Computed values

According to DFT-r2SCAN, Ca2Ta2O7 [C2/m] has a mass density of 5.22 g/cc, a decomposition energy (negative if stable) of 58 meV atom⁻¹ and a crystal binding energy relative to isolated atoms of 6.90 eV atom⁻¹.